At the HSE06 + spin-orbit coupling level, BaFPt [#166] shows a carrier concentration n = p in the undoped material at 600 K of 8.2e+16 cm⁻³ and a carrier concentration n = p in the undoped material at 900 K of 1.6e+18 cm⁻³.

According to HSE06 + spin-orbit coupling, mobile holes (h⁺) in tetragonal zircon BiO₄V [#141] has a largest ratio of power factor to scattering time at 300 K of 9.8 ×10¹⁰ W/(m K² s), a largest ratio of power factor to scattering time at 600 K of 27 ×10¹⁰ W/(m K² s) and a largest ratio of power factor to scattering time at 900 K of 42 ×10¹⁰ W/(m K² s).